Within r2SCAN-D4//ωB97X-D3(BJ), gaseous IrHF (name: fluorohydridoiridium) (remark: a ground state's spin is unsure) is found to have a quartet–doublet electronic energy gap (EQ − ED) of 0.10 eV.

Within B2GP-PLYP-D3(BJ)//ωB97X-D3(BJ), gaseous Ru(Me-amd)(CO) (name: carbonyl(N,N'-dimethylacetamidinato)ruthenium) is found to have a quartet–doublet electronic energy gap (EQ − ED) of 0.44 eV.